Calculated properties

crystal	space group	case	theory	remark	surface energy [J/m²]
Ag2BiBrF4	C2/m	(021) surface	r2SCAN meta-GGA	-	0.37
zinc hafnium osmium oxide (Zn$_{15}$Hf$_{16}$OsO$_{48}$)	P1, #1	(1-11) surface	r2SCAN meta-GGA	perhaps lowered by a distortion	1.61
barium silver antimonide (Ba$_{2}$AgSb)	Fm-3m, #225	(331) surface	r2SCAN+rVV10	-	0.61
magnesium platinum boride (Mg$_{3}$Pt$_{5}$B)	P-62m, #189	(11-21) surface	r2SCAN meta-GGA	-	1.50
pyrochlore Gd$_{2}$Hf$_{2}$O$_{7}$ (331) surface	-	-	r2SCAN meta-GGA	-	1.33
CsBa$_{2}$Au$_{3}$ intermetallic	Cmcm, #63	(010) surface	r2SCAN meta-GGA	-	0.08
Cu2NdSi2	I4/mmm	(102) surface plane	r2SCAN meta-GGA	-	1.50
La$_{2}$Al$_{2}$Si$_{2}$As (01-18) surface	R-3m, #166	-	r2SCAN+rVV10	-	1.01
yttrium gallium antimonide (Y$_{7}$Ga$_{16}$Sb)	P6/mmm, #191	(11-20) surface	r2SCAN meta-GGA	-	1.11
Hf2Ta2O9	Ima2	(100) surface	r2SCAN meta-GGA	-	1.45
Hf12O23	P1	(011) surface	r2SCAN meta-GGA	may be polar	1.53
barium tin oxide (Ba$_{5}$Sn$_{2}$O$_{9}$)	C2, #5	(201) surface	r2SCAN meta-GGA	may be polar	0.65
CsTaTeO6	Imma	(211) surface	r2SCAN meta-GGA	may be polar	1.18
Ba$_{3}$CaLa$_{2}$Fe$_{6}$O$_{16}$ (110) surface	P4mm, #99	-	r2SCAN+U	-	1.20
BiCuSI$_{2}$ (0001) surface	P3m1, #156	-	r2SCAN+rVV10	may be polar	0.15
half-Heusler LiGaSn (210) surface	-	-	r2SCAN meta-GGA	-	0.67
titanium niobium nitride (Ti$_{2}$Nb$_{2}$N$_{3}$)	Pmma, #51	(010) surface	r2SCAN meta-GGA	-	1.76
Li$_{2}$AuAl intermetallic	F-43m, #216	(110) surface	r2SCAN meta-GGA	-	0.96
ordered In$_{0.5}$Al$_{0.5}$Sb (116) surface	I-42d, #122	-	r2SCAN+rVV10	-	0.74
α-AgSbS2	C2/c	(31-2) surface	r2SCAN+rVV10	-	0.45
magnesium cadmium sulfide (Mg$_{5}$CdS$_{6}$)	C2/m, #12	(131) surface	r2SCAN meta-GGA	-	0.47
tantalum nickel bismuth selenide (Ta$_{2}$Ni$_{10}$BiSe$_{3}$)	Amm2, #38	(001) surface, spin-paired calculation	r2SCAN+rVV10	-	0.33
scandium hafnium nitride (ScHfN$_{2}$)	P-3m1, #164	(01-11) surface	r2SCAN meta-GGA	-	1.87
ErScNi intermetallic	Pmc2$_{1}$, #26	(011) surface, spin-paired calculation	r2SCAN meta-GGA	-	1.32
titanium aluminum germanide (TiAl$_{2}$Ge)	I4/mmm, #139	(114) surface	r2SCAN meta-GGA	-	0.84
calcium copper phosphide (CaCuP)	P6$_{3}$/mmc, #194	(10-12) surface	r2SCAN meta-GGA	-	1.00
Pd$_{3}$Pb$_{3}$Bi$_{4}$ intermetallic	I4/m, #87	(116) surface	r2SCAN+rVV10	-	0.68
AcTa3O9	Pnma	(010) surface	r2SCAN meta-GGA	-	1.26
manganese aluminum iodide (MnAlI$_{3}$)	R-3, #148	(10-17) surface	r2SCAN+U+rVV10	-	0.11
LuTa$_{4}$Re$_{3}$Os$_{2}$ intermetallic	R-3m, #166	(01-12) surface	r2SCAN meta-GGA	-	3.17
GeSi$_{5}$C$_{6}$ (11-20) surface	P31m, #157	-	r2SCAN+rVV10	-	2.75
lanthanum ruthenium indium hydride (LaRuInH$_{2}$)	P6$_{3}$/mmc, #194	(10-13) surface	r2SCAN meta-GGA	-	0.96